Calculated properties

DFT-HSE06 gives Cr on Ga's site in CuAu-I ordered InGaAs2 [P-4m2] (net spin 3 μB at charge 0 and 4 μB at charge -1) a configuration-coordinate difference ΔQ between the q = 0 and q = -1 equilibrium geometries of 2.97 amu^½ Å and a largest shift in atomic position between the relaxed 0 and -1 charge states of 0.13 Å.
DFT-HSE06 predicts that Ga_Hf defect near the interface between amorphous HfO2 and the amorphous InGaZn4O7 beneath it (distance to interface 2 = 6.0 Å, in a-HfO2, O coordination number 6) (remark: one site in one model; a metastable level; involves a charge at which the stack's own anions bond to each other; a charge may be bound only by the small cell; this method missed its lab check; includes rebonding) has a configuration-coordinate difference ΔQ between the +1 and 0 charge states of 8.5 amu^½ Å.
DFT-r2SCAN gives As_Al in sapphire (aluminum(III) oxide) (overall spin moment 0 μB when the defect charge is +2, 1 μB when it is +1) (remark: one charge is never the lowest (negative U)) a configuration-coordinate difference ΔQ between the q = +2 and q = +1 equilibrium geometries of 1.68 amu^½ Å and a largest shift in atomic position between the relaxed +2 and +1 charge states of 0.17 Å.
HISS predicts that v_O in ceria (ceric oxide) (overall spin moment 1 μB when the defect charge is +1, 2 μB when it is 0) has a configuration-coordinate difference ΔQ between the q = +1 and q = 0 equilibrium geometries of 1.43 amu^½ Å and a largest shift in atomic position between the relaxed +1 and 0 charge states of 0.12 Å.
DFT-HSE06 predicts that In on Al's site near the interface of Al2O3 on As-terminated In0.5Ga0.5As(001) (0.4 Å into the amorphous Al2O3 from interface 1, the upper (001) face of In0.5Ga0.5As terminated in arsenic, at a site bonded to 4 oxygen atoms) (remark: one site in one model; the glass itself may hold the carrier; includes a wider rearrangement of the stack; not converged with the cell's size; this method missed its lab check; includes rebonding) has a configuration-coordinate difference ΔQ between the 0 and -2 charge states of 18.0 amu^½ Å.
HISS gives O_C in carbon [Fd-3m] (overall spin moment 1 μB when the defect charge is +1, 0 μB when it is 0) (remark: the spin is unsure; may be a broken-symmetry spin state) a configuration-coordinate difference ΔQ between the q = +1 and q = 0 equilibrium geometries of 1.64 amu^½ Å and a largest shift in atomic position between the relaxed +1 and 0 charge states of 0.30 Å.
HISS predicts that Ir on Zr's site in monoclinic ZrO2 [P21/c] (net spin 3 μB at charge +2 and 2 μB at charge +1) (remark: the spin is unsure) has a configuration-coordinate difference ΔQ between the q = +2 and q = +1 equilibrium geometries of 1.69 amu^½ Å and a largest shift in atomic position between the relaxed +2 and +1 charge states of 0.16 Å.
HISS predicts that the W_Hf–H_i pair in ordered Hf0.5Zr0.5O2 [Pc] (N↑ − N↓ equivalent to 1 μB at q = +2 and 2 μB at q = +1, higher-lying local minimum at q = +1) (remark: the pair isn't bound at some charges) has a configuration-coordinate difference ΔQ between the q = +2 and q = +1 equilibrium geometries of 1.58 amu^½ Å and a largest shift in atomic position between the relaxed +2 and +1 charge states of 0.13 Å.
DD-r2SCAN predicts that Re_Al in wurtzite aluminium nitride (N↑ − N↓ equivalent to 1 μB at q = -1 and 0 μB at q = -2, higher-lying local minimum at q = -1) (remark: a lower electronic state was found) has a configuration-coordinate difference ΔQ between the q = -1 and q = -2 equilibrium geometries of 3.43 amu^½ Å and a largest shift in atomic position between the relaxed -1 and -2 charge states of 0.23 Å.
DFT-HSE06 predicts that the Sc_Hf–v_O pair in monoclinic hafnium(IV) oxide [P2_1/c] (3-coordinate O site, mean O–Hf bond length 2.08 Å, spin-only moments 1 μB (charge 0) and 0 μB (charge -1), charge -1 in a higher-lying local minimum) has a configuration-coordinate difference ΔQ between the q = 0 and q = -1 equilibrium geometries of 2.70 amu^½ Å and a largest shift in atomic position between the relaxed 0 and -1 charge states of 0.16 Å.
DFT-HSE06 gives H_i near the a-La2O3/a-SiO2 interface (distance to interface 2 = 3.5 Å, in a-SiO2, CN(O) = 1 at q = +1, CN(Si) = 1 at q = -1) (remark: one site in one model; a metastable level; not converged with the cell's size; its depth differs with its charge; this method missed its lab check; includes rebonding) a configuration-coordinate difference ΔQ between the 0 and -1 charge states of 19.8 amu^½ Å.
DFT-HSE06 predicts that the v_In–F_i pair in bixbyite diindium trioxide (6-fold O-coordinated In site, mean distance 2.19 Å, total magnetic moment 2 μB for q = 0 and 1 μB for q = -1) (remark: the same atoms are lower as another defect; one charge is never the lowest (negative U)) has a configuration-coordinate difference ΔQ between the q = 0 and q = -1 equilibrium geometries of 3.74 amu^½ Å and a largest shift in atomic position between the relaxed 0 and -1 charge states of 0.43 Å.
DFT-r2SCAN predicts that the Se_Si–Cl_i pair in diamond cubic elemental silicon [Fd-3m] (overall spin moment 0 μB when the defect charge is +1, 1 μB when it is 0) (remark: it has rearranged away from the named sites; depends on the cell's size) has a configuration-coordinate difference ΔQ between the q = +1 and q = 0 equilibrium geometries of 0.39 amu^½ Å and a largest shift in atomic position between the relaxed +1 and 0 charge states of 0.03 Å.
DFT-r2SCAN predicts that the O_As–H_i pair in zincblende gallium monoarsenide [F-43m] (overall spin moment 0 μB when the defect charge is +2, 1 μB when it is +1) (remark: one charge is never the lowest (negative U)) has a configuration-coordinate difference ΔQ between the q = +2 and q = +1 equilibrium geometries of 4.48 amu^½ Å and a largest shift in atomic position between the relaxed +2 and +1 charge states of 0.81 Å.
DD-r2SCAN gives Fe_Mg in magnesium monoxide [Fm-3m] (overall spin moment 4 μB when the defect charge is +2, 5 μB when it is +1) a configuration-coordinate difference ΔQ between the q = +2 and q = +1 equilibrium geometries of 1.53 amu^½ Å and a largest shift in atomic position between the relaxed +2 and +1 charge states of 0.15 Å.
DFT-HSE06 gives a near-interface V_O in the nitrided-SiO2-on-Si(001) system (distance to interface 1 = 4.0 Å, in a-SiO2, Si coordination number 2) (remark: one site in one model; one charge is only metastable; this method missed its lab check; includes rebonding) a configuration-coordinate difference ΔQ between the +2 and 0 charge states of 15.0 amu^½ Å.